According to PBE+D3(BJ), WMoTe4 (#8) (under an applied pressure of 2 GPa) has a minimum optical phonon frequency ω_min at the Γ point (imaginary modes negative) of 73.40 cm^-1.